{"compound": "amorphous In-Ga-Zn oxide (In:Ga:Zn = 2:1:1)", "system": "In atom (bonded to 5 O at 2.06 to 2.31 Å), defect-free, quenched sample 1", "method": "HSE06 on r²SCAN geometries", "remark": "such values missed their lab check, which had only other elements; a learned potential made the glass", "¹¹⁵In C_Q [MHz]": -169}
{"compound": "a-InGaZnO (In:Ga:Zn = 4:1:1)", "system": "O atom (bonded to 3 In and 1 Ga; 2.97 Å from the defect) at an O vacancy holding two H (charge +2; as one H on metal and a hydroxyl; the missing O was bonded to 2 In, 1 Ga and 1 Zn; nearest metals In at 1.6 Å, Ga at 2.4 Å, In at 2.5 Å, Zn at 2.8 Å and In at 3.7 Å)", "method": "r2SCAN", "remark": "such values missed their lab check; a learned potential made the glass", "¹⁷O C_Q [MHz]": 3.54, "quadrupolar asymmetry parameter ηQ": 0.50}
{"compound": "the gas-phase dissociative electron attachment e⁻ + In(O)H → InO + H⁻", "method": "PBE0-D3(BJ)//ωB97X-D3(BJ)", "remark": "not checked against measurements", "0 K thermochemical threshold energy [eV]": 1.73}
{"compound": "SiHMe3 adsorbed on a free monolayer of WSe2", "system": "intact molecule, surface coverage 0.66 nm^-2", "method": "RPBE-D3//r²SCAN+rVV10", "remark": "not checked against measurements", "electronic adsorption energy ΔE_ads, exothermic negative [eV]": -0.44}
{"compound": "the (111)[1-10] symmetric tilt grain boundary in C11b WSi2", "method": "r²SCAN + Landauer transport", "remark": "this method missed its lab check on pure metals' clean boundaries; sensitive to the cell, as the crystal has few channels", "areal resistance [fΩ m²]": 8.49, "electron reflection coefficient R (mean) [%]": 54.2, "area-normalized Landauer conductance [×10¹⁵ S/m²]": 0.06386}
{"compound": "2H-AlN", "system": "nearest-neighbor N_i–H_i pair, charge -1, spin 1/2, about Cs symmetry, nucleus: N with 4 Al at 1.76 to 1.94 Å and 1 N at 2.00 Å, part of the defect and with the most spin", "method": "r²SCAN on HSE06 geometries", "remark": "this charge is never the stable one; in a test radical the isotropic part was over 25% off the all-electron value", "isotropic hyperfine parameter A_iso of ¹⁴N [MHz]": 47.1, "axial part b of the ¹⁴N hyperfine interaction (A∥ = a_iso + 2b) [MHz]": 32.4}
{"compound": "dissociation step *SiF2N(CH3)2 → *N(CH3)2 + *SiF2 on the (111) facet of NiSi terminated by both Ni and Si", "method": "optB88-vdW//rev-vdW-DF2", "remark": "not checked against measurements", "ΔE of reaction with adsorbates at infinite separation [eV]": 0.21}
{"compound": "Sc-doped wurtzite AlN with Sc on 16.7% of cation sites, filling adjacent (0001) planes one after another", "system": "Al40Sc8N48 supercell, zero stress, monodomain", "method": "LDA", "elastic stiffness coefficient c11 (Voigt notation) [GPa]": 347, "elastic stiffness coefficient c12 (Voigt notation) [GPa]": 138, "elastic stiffness coefficient c13 (Voigt notation) [GPa]": 127, "elastic stiffness coefficient c33 (Voigt notation) [GPa]": 303, "elastic stiffness coefficient c44 (Voigt notation) [GPa]": 90}